First-principles data

CaHfO₆PbZr (Cm) by MS-B86bl (remark: doubtful: the cell and its end members may not have kept one structure) => mixing energy relative to CaPbHf₂O₆ and CaPbZr₂O₆ in the Imm2 structure 0.225 meV per atom